Computed values

(CH3)2NNH2* dissociation to CH3N(CH2)NH2* and H* on the Mo(110) surface at a Cp precoverage of 2.3 nm⁻², 1.75 nm² cell; r²SCAN+rVV10//rev-vdW-DF2 (remark: the same calculation in rev-vdW-DF2 missed its lab check on clean surfaces' barriers; any barrier to entering the layer is left out); transition-state energy relative to the gas-phase reactant -0.88 eV
the reaction CH3OH* → CH3O* + H* on Ru(0001) precovered with 1.3 cod per nm², 1.59 nm² cell, cod: 1,5-cyclooctadiene; rev-vdW-DF2 (remark: this method missed its lab check on clean surfaces' barriers; any barrier to entering the layer is left out); transition-state energy relative to the gas-phase reactant -0.06 eV